First-principles data

1. GaN, H–As defect pair (H_{i}–As_{N}), charge 0, spin 1/2, about Cs symmetry, nucleus: Ga with 1 H at 1.82 Å and 3 N at 1.96 to 1.97 Å, with the most spin: DD-PBE0 on HSE06 geometries (remark: this charge is never the stable one) nuclear quadrupole coupling constant (NQCC) of gallium-69 16.2 MHz, Voronoi spin population of the atom 0.237 electrons